Ni2In3 [No. 164] | MACE-MPA-0 (machine-learned potential) | lowest zone-centre optic mode frequency (negative when imaginary): 97.11 cm^-1
Ta4Nb3 [No. 191], biaxially strained by -3.6% in the (0001) plane | DFT-r2SCAN | lowest zone-centre optic mode frequency (negative when imaginary): 94.13 cm^-1
Ta6CN2 [No. 149] | HSE12 | lowest zone-centre optic mode frequency (negative when imaginary): 129.4 cm^-1
Sr2Mg2SiGe [No. 26] | DFT-PBEsol | lowest zone-centre optic mode frequency (negative when imaginary): 82.75 cm^-1
L12 FePt3 [Pm-3m], +0.8% biaxial strain in the (001) plane | PET-OMat-S (machine-learned potential) (remark: not the ground state) | lowest zone-centre optic mode frequency (negative when imaginary): 100.0 cm^-1
Sr2La2O2S3 [No. 12] | MACE-MPA-0+D3(BJ) (machine-learned potential) | lowest zone-centre optic mode frequency (negative when imaginary): 74.29 cm^-1
Zr2InC [No. 166] | DFT-PBEsol | lowest zone-centre optic mode frequency (negative when imaginary): 88.99 cm^-1 | basal-plane ρ_e-ph at 300 K: 11.91 μΩ-cm | c-axis ρ_e-ph at 300 K: 42.35 μΩ-cm | total EPC strength λ: 0.207 | mean free path l_e of conduction electrons at 300 K: 12.85 nm
Sr2MnO3 [No. 71] | DFT-HSE06 | lowest zone-centre optic mode frequency (negative when imaginary): 120.1 cm^-1